Calculated properties

Task: estimate the r²SCAN result for intermetallic Sc5PdIn4 in P4/mmm.
Answer: E_form -0.62 eV per atom

Task: estimate the r²SCAN result for the lanthanum chromium carbide La2CrC2 in C2/m.
Answer: minimum chromium–carbon bond distance d_min 1.83 Å and minimum lanthanum–carbon bond distance d_min 2.54 Å

Task: estimate the r²SCAN result for Yb2Te4O11 in C2/c.
Answer: pressure coefficient of the band gap dE_g/dP 25.6 meV/GPa, computed bandgap volume deformation potential α_V -1.48 eV, computed a_V (lowest direct gap) -1.44 eV, volume dependence of the magnetic moment, ∂ln m/∂ln V 0.03 and B 57.7 GPa

Q: What does HSE give for the praseodymium gadolinium vanadium oxide PrGdV2O8 in I-4m2 (remark: 4f levels left out)?
A: The computed energy gap is 4.49 eV.

Task: estimate the r²SCAN+U result for the cesium lithium chromium fluoride Cs2LiCr3F12 in R-3m.
Answer: E_hull 0.0 meV per atom and density ρ 4.05 g cm⁻³

Task: estimate the r²SCAN+rVV10 result for the cesium plutonium oxide Cs4PuO5 in I4.
Answer: E_form -2.18 eV per atom

Task: estimate the r²SCAN result for the copper oxide Cu3O4 in Ibam.
Answer: stiffness matrix element C11 299 GPa, stiffness matrix element C12 107 GPa, stiffness matrix element C13 86.0 GPa, stiffness matrix element C22 76.8 GPa, stiffness matrix element C23 45.3 GPa and stiffness matrix element C33 186 GPa

Task: estimate the r²SCAN+SOC result for K2Hg3Ge2S8 in C2.
Answer: VB spin splitting 9 meV, k-linear spin-splitting coefficient of the valence band 0.15 eV Å, conduction band spin-splitting energy 0.00 meV and conduction-band spin-splitting constant α 0.06 eV Å

Q: What does r²SCAN give for intermetallic Th2Ag in I4/mcm?
A: The real dielectric function ε_1(633 nm) is -21 and the imaginary dielectric function ε_2(633 nm) is 28.

Task: estimate the r²SCAN+rVV10 result for the rubidium plutonium chloride RbPu2Cl7 in Cmmm.
Answer: net spin moment 0.00 μB/atom

Q: What does r²SCAN+rVV10 give for Hg3ZrSe2Br6 in P2_1/c?
A: The stiffness matrix element C11 is 35.9 GPa, the stiffness matrix element C12 is 18.7 GPa, the stiffness matrix element C13 is 15.4 GPa, the stiffness matrix element C22 is 35.9 GPa, the stiffness matrix element C23 is 18.9 GPa and the stiffness matrix element C33 is 48.0 GPa.

Task: estimate the r²SCAN shifted to the HSE06 gap result for the lanthanum manganese nitride La2MnN3 in Immm.
Answer: RI at 589 nm (along a) 2.86, index of refraction along b at a wavelength of 589 nm 3.26 and RI at 589 nm (along c) 2.65